Calculated properties

| Compound | Symmetry | Case | Functional | Result |
|---|---|---|---|---|
| Sr2AgGa3Sn4 | No. 115 | - | r2SCAN meta-GGA | states at the Fermi level per eV per atom of its element (Sr 4d) 0.19; states at the Fermi level per eV per atom of its element (Ag 4d) 0.047; states at the Fermi level per eV per atom of its element (Ga 4s) 0.071; states at the Fermi level per eV per atom of its element (Ga 4p) 0.15; states at the Fermi level per eV per atom of its element (Sn 5s) 0.057; states at the Fermi level per eV per atom of its element (Sn 5p) 0.32 |
| SrAgSn3 | No. 107 | - | r2SCAN meta-GGA | resistivity times mean free path along worst axis 74.9 ×10⁻¹⁶ Ω m² |
| BaPb2Sb2 | No. 166 | Mössbauer hyperfine parameters of 121Sb | r²SCAN+rVV10 | isomer shift against InSb (Sb) 0.09 mm/s; quadrupole coupling (Sb) 4.41 mm/s; field gradient Vzz (Sb) -10.1 ×10²¹ V/m²; field gradient's asymmetry (Sb) 0.00 |
| C12H16Br2O2 | No. 2 | - | r²SCAN+rVV10 shifted to the HSE06 gap | refractive index at 589 nm (at 36° from a) 1.58; refractive index at 589 nm (at 47° from b) 1.81; refractive index at 589 nm (at 30° from c) 1.90 |
| Pd8In2P | P4/mmm | - | r2SCAN meta-GGA | volume 16 Å³/atom |
| BaPd3Te2 | C2/m | - | r2SCAN meta-GGA | permittivity at 633 nm (ε1) 7.6; permittivity at 633 nm (ε2) 5.1 |
| Na3Mn3TaSe8 | R-3m | - | r2SCAN meta-GGA | sizes of spin moments (with spin-orbit coupling, Mn) 4.11 μB; sizes of spin moments (with spin-orbit coupling, Ta) 0.23 μB; net spin moment (with spin-orbit coupling) 13.00 μB per formula unit |
| Rb2Y2PaTe6 | No. 12 | - | r²SCAN+rVV10 | mean Bader basin volume (Rb) 30.5 Å³; mean Bader basin volume (Y) 16.5 Å³; mean Bader basin volume (Pa) 23.3 Å³; mean Bader basin volume (Te) 50.6 Å³ |
| Ba3Pt2Au4 | No. 12 | - | r2SCAN meta-GGA | energy of formation -0.8 eV/atom |
| C10H6CaN4O4 | No. 141 | - | HSE06 hybrid DFT | calculated least direct gap 4.62 eV; calculated band gap with spin-orbit coupling 4.62 eV |
| Ag3BiSe3 | No. 148 | - | r²SCAN+rVV10 | electron mass (in the ab plane) 0.27 m_e; electron mass (along c) 0.31 m_e |
| rubidium triborate | No. 19 | - | r2SCAN meta-GGA | energy of formation -2.6 eV/atom |